{"compound": "clean α-Al2O3(0001)", "system": "Cl atom (bonded to O of the surface) of reacted Cl2 (split into Cl (on O) and Cl (on Al)), areal coverage of 0.73 per square nanometer", "method": "r2SCAN on r2SCAN+rVV10 geometries", "remark": "other products may be lower", "Bader charge on Cl in the ground state [e]": 0.28}
{"compound": "bare Ru(0001) slab", "system": "Cl atom (in ClGe; bonded to Ge) of reacted GeCl4 (split into ClGe (on Ru) and 3 × Cl (on Ru)), areal coverage of 0.99 per square nanometer", "method": "r2SCAN on r2SCAN+rVV10 geometries", "remark": "other products may be lower; a charge-transfer final state, so the main line may lie higher", "final-state partial charge on Cl from Bader analysis, including the charge of the core hole [e]": 0.04, "number of electrons gained by the adsorbate on core-hole formation from Bader analysis, which overestimates the charge transfer": 0.90}
{"compound": "silicon (100) surface in the 2×1 reconstruction with one fluorine atom bonded to each dimer atom", "system": "Cl atom (bonded to Si of the surface) of reacted HfCl4 (split into Cl3FHf (with F from the slab, on F) and Cl (on Si)), areal coverage of 0.85 per square nanometer", "method": "r2SCAN on r2SCAN+rVV10 geometries", "remark": "other products may be lower", "Bader charge on Cl in the ground state [e]": -0.72, "final-state partial charge on Cl from Bader analysis, including the charge of the core hole [e]": -0.01, "number of electrons gained by the adsorbate on core-hole formation from Bader analysis, which overestimates the charge transfer": 0.24}